First-principles data

- NbCu₂ (No. 71), on the lattice of NbPd2: HSE06 lowest ω_opt(Γ) (< 0 if imaginary) 120.7 cm⁻¹
- CsKS (No. 129): LDA electron band mass 0.28 m₀